Computed values

Task: estimate the r²SCAN result for rhombohedral Sc<sub>8</sub>C<sub>4</sub>N (R-3m).
Answer: nearest neighbours (Sc–C) 2.25 Å and nearest neighbours (Sc–N) 2.34 Å

Q: What does r2SCAN+rVV10 give for triclinic Ge<sub>8</sub>Se<sub>7</sub>S (P-1)?
A: The nearest neighbours (Ge–S) is 2.43 Å and the nearest neighbours (Ge–Se) is 2.55 Å.

Q: What does r²SCAN give for UAsTe (I4/mmm)?
A: The nearest neighbours (As–As) is 2.95 Å, the nearest neighbours (U–As) is 3.02 Å and the nearest neighbours (U–Te) is 3.18 Å.

Task: estimate the r²SCAN result for hollandite KCr<sub>4</sub>O<sub>8</sub>.
Answer: nearest neighbours (Cr–O) 1.87 Å and nearest neighbours (K–O) 2.88 Å

Q: What does r2SCAN+rVV10 give for Ba2RhZn (P63/mmc)?
A: The nearest neighbours (Rh–Zn) is 2.56 Å and the nearest neighbours (Ba–Rh) is 3.31 Å.

Q: What does r²SCAN give for NpH2 (Fm-3m)?
A: The nearest neighbours (Np–H) is 2.31 Å.

Q: What does r2SCAN+U give for cubic Ni<sub>2</sub>SiO<sub>4</sub> (Fd-3m)?
A: The nearest neighbours (Si–O) is 1.66 Å and the nearest neighbours (Ni–O) is 2.07 Å.

Task: estimate the r²SCAN result for rhombohedral Li<sub>15</sub>Ta<sub>16</sub>O<sub>48</sub> (R3).
Answer: nearest neighbours (Ta–O) 1.89 Å and nearest neighbours (Li–O) 2.01 Å

Task: estimate the r2SCAN+rVV10 result for SnTe (Pnma).
Answer: nearest neighbours (Sn–Te) 2.94 Å

Q: What does r2SCAN+rVV10 give for monoclinic SbS<sub>2</sub> (C2/m)?
A: The nearest neighbours (S–S) is 2.06 Å and the nearest neighbours (Sb–S) is 2.45 Å.

Task: estimate the r²SCAN result for EuC2 (I4/mmm).
Answer: nearest neighbours (C–C) 1.27 Å and nearest neighbours (Eu–C) 2.64 Å

Q: What does r²SCAN give for In2SnO5 (Cmcm)?
A: The nearest neighbours (Sn–O) is 1.99 Å and the nearest neighbours (In–O) is 2.08 Å.